DFT results

| compound | symmetry | case | functional | remark | result |
|---|---|---|---|---|---|
| BaTb2ZnO5 | Pnma | - | r2SCAN | - | highest phonon frequency 611 cm-1; mean phonon frequency 273 cm-1; Debye temperature of the mean phonon frequency 523 K; widest phonon gap 0 cm-1; zero point energy 50.7 meV/atom; isochoric specific heat at 298 K 0.316 J/(g K) |
| NaPF6 (sodium hexafluorophosphate) | Fm-3m | holes | HSE06 + spin-orbit coupling | The holes are so heavy that they may hop rather than move in bands, which the calculation assumes | Seebeck coefficient at 300 K (doping 1e+18 per cm³) 858 μV/K; Seebeck coefficient at 300 K (doping 1e+19 per cm³) 660 μV/K; Seebeck coefficient at 300 K (doping 1e+20 per cm³) 461 μV/K; Seebeck coefficient at 300 K (doping 1e+21 per cm³) 262 μV/K |